First-principles data

PtPbSbO$_6$ [P312, #149] by DFT (PBEsol) (remark: without LO-TO splitting) => top optical phonon 602 cm⁻¹
cobalt disilicide [I4/mcm, #140] by PBEsol+DMFT => largest lasting moment of a d shell in the paramagnet 0.044 μB, largest instantaneous moment of a d shell 1.321 μB, mass enhancement of the quasiparticles 1.154